At the HSE level, Sr5(AsO4)3Cl (P6_3/m) shows a calculated smallest direct band-gap energy Eg,dir of 6.05 eV.
At the r²SCAN level, LaCoN (P4_2/mmc) shows a calculated band-gap energy of 0.0 eV.
At the r²SCAN level, a neutral missing O atom (v_O) in Sr7LaFeNb15O48 (P1) (O-rich) shows a formation energy E_f of 1.3 eV.
At the r²SCAN level, TiWN2 (Imm2) shows a density ρ of 11.02 g/cm3, a cohesive energy Ec of 6.78 eV/atom and a density of states at the Fermi energy of 0.041 per eV per atom.
According to r²SCAN+rVV10, Ag2Hg4Ni3F30 (P-3) has a density ρ of 5.97 g/cm3, an energy relative to competing phases of 9 meV/atom and a cohesive energy Ec of 2.74 eV/atom.
At the r²SCAN level, a (100) slab of Ag4FeIr3(SO4)8 (C2/m) (remark: perhaps lowered by a distortion) shows a surface energy γ of 0.6 J m⁻².
At the r²SCAN level, Ca2Hg3CdO6 (P-3m1) shows a G of 15 GPa and a modulus of elasticity in tension of 42 GPa.
According to r²SCAN, SrVTeO6 (P312) has an E_f of -2.2 eV/atom.
At the r²SCAN level, Li2CuSiS4 (Pmn21) shows a G of 14 GPa and a modulus of elasticity in tension of 38 GPa.
At the r²SCAN+U level, CeNi2O4 (P4/nmm) shows an E_f of -2.2 eV/atom.
According to r²SCAN+rVV10, Ti2TaB4Bi (Pmmn) has a G of 71 GPa and a modulus of elasticity in tension of 176 GPa.
According to r²SCAN, a (001) slab of Na3AuGa4Si8O24 (P2) has a surface energy γ of 1.0 J m⁻².
According to GGA-PBEsol, a (221) slab of MgNiIrIn (F-43m) (no spin) has a surface energy γ of 1.6 J m⁻².
According to the study of a defect (r²SCAN+rVV10, along one configuration coordinate), substitutional Si on the P site (Si_P) in ZnP3Cl2 (P2) has an acceptor emission bandwidth at RT of 0.38 eV and a Huang–Rhys parameter S of the defect center of 12.8.
At the r²SCAN+rVV10 level, Cs3Ga13As10 (R-3) shows a bulk modulus K of 56 GPa.
According to r²SCAN, Sc3Ti2Ge3 (P6_3/mcm) has a G of 80 GPa and a modulus of elasticity in tension of 189 GPa.
According to RPBE, a (010) slab of Ti2BO (Cmcm) (slab: large) has a RPBE adsorption energy of H of 0.21 eV.
According to r²SCAN+rVV10, BiB3S6 (Pa-3) has a magnetization M of 0.0 μB/atom.
According to r²SCAN+rVV10, Bi2OS2 (P4/nmm) has a bulk modulus K of 72 GPa.
According to r²SCAN, ScTaGe (I4/mmm) has a mean atomic volume of 19 Å3/atom.
According to HSE06 with spin-orbit coupling where it matters, at 300 K, BeO (Fm-3m) has a m*_DOS,e (HSE06) of 1.27 m₀.
According to r²SCAN+U, MgFe5V6O24 (P1) (remark: the magnetic order is undecided) has a magnetization M of 0.0 μB/atom.
At the r²SCANh level, RbGaH3 (P2_1/c) shows a magnetization M of 0.0 μB/atom.
According to r²SCAN, CsZr14Ga4Si8Bi2 (Immm) has a mean atomic volume of 20 Å3/atom.
At the r²SCAN level, a neutral missing N atom (v_N) in Li24Hf12AsN23 (P31m) (N-rich) shows a formation energy E_f of 4.3 eV.
According to LDA, LiYAu4 (F-43m) has a magnetization M of 0.0 μB/atom.
At the r²SCAN level, Mn4AlSn2Sb2 (P2/m) shows a G of 24 GPa and a modulus of elasticity in tension of 60 GPa.
According to HSE06+D3, Cd2Zn2Te3Se (C2) has a calculated band-gap energy of 1.9 eV.
According to HSE, Ca7Si2As2 (Fd-3m) has a calculated band-gap energy of 1.0 eV.
At the LDA level, LuZr3N4 (Pm-3m) shows a mean atomic volume of 12 Å3/atom.
In the lab, AgGaSe2 (I-42d) shows a density of 5.71 g/cm³ (single crystal) and a cohesive energy of 3.651 eV per atom (mass spectrometry). According to r²SCAN, chalcopyrite silver gallium selenide has a density ρ of 5.60 g/cm3, an energy relative to competing phases of -39 meV/atom and a cohesive energy Ec of 3.23 eV/atom.
At the r²SCAN level, the (100) surface of KMo2O5 (C2/m) shows a surface energy γ of 0.2 J m⁻².